Ca2 K1 Pb2 Rb3 (Pm) | DFT-r2SCAN | mean distance from the Ca site to its 2 nearest neighbours 3.137 Å